HSE06 gives Ge$_{3}$TeS$_{2}$ [No. 12] a calculated VBM–CBM gap of 0.00 eV. r2SCAN+rVV10 gives ZnInON [P3m1] a calculated density of 6.34 g/cm^3, a ΔE vs. competing phases of 62 meV per atom and an atomisation energy per atom of 3.84 eV/atom. r²SCAN predicts that thortveitite (Sc2Si2O7) [C2/m] has a static dielectric constant for point-charge screening of 9.7. RPBE gives a Cu$_{8}$Si(3 0 1) slab [No. 139] an O adsorption energy (RPBE) of 0.18 eV. the study of a defect (r2SCAN, against HSE06's band edges) predicts that the Mo$_{\mathrm{Ga}}$ defect in monocalcium gallate [No. 14] has a ΔH$_{f}$ of the defect at E$_{F}$ = E$_{VBM}$ + E$_{g}$/2 in its most favorable growth limit of 0.15 eV. HSE06 gives rubidium polyphosphate [No. 62] a calculated minimum direct band gap of 6.58 eV, a calculated E$_{g}$^SOC of 6.58 eV, a calculated density of 2.99 g/cm^3 and a ΔE vs. competing phases of 9 meV per atom. r²SCAN gives a Hf$_{4}$N$_{3}$(01$\bar{1}$8) slab [No. 166] a vacuum work function of 2.91 eV. r²SCAN predicts that Dy2Cu12Ga5 [R-3m] has an enthalpy of formation of -0.24 eV/atom. vdW-DF3-opt2 gives HgGa$_{2}$Te$_{2}$ [No. 166] a calculated density of 6.15 g/cm^3. r²SCAN gives beta-lithium metagallate a splitting between the lowest and next conduction bands at the conduction band minimum of 3.42 eV, a minimum energy spacing between the highest and second-highest valence bands near the band edge of 0.01 eV, an effective hole mass m$_{h}$* along the direction of smallest mass of 0.94 mₑ, a highest hole effective mass in any crystal direction of 4.25 mₑ, a splitting between the spin-up and spin-down valence band maxima of 0.00 eV and a splitting between the top two valence bands at the VBM of 0.09 eV. r²SCAN predicts that a Nb$_{4}$Au(0 0 1) slab [No. 69] has an E$_{surf}$ of 1.69 J m-2. HSE06 predicts that CuPt-ordered Ga2AsP [R3m] has a calculated minimum direct band gap of 1.92 eV and a calculated E$_{g}$^SOC of 1.82 eV. When GaP0.5As0.5 (alloy, F-43m) is measured, the smallest direct gap is 2.04 eV (polycrystal, 1e+17 carriers per cm³, 300 K, electroreflectance) and the band gap is 2.05 eV.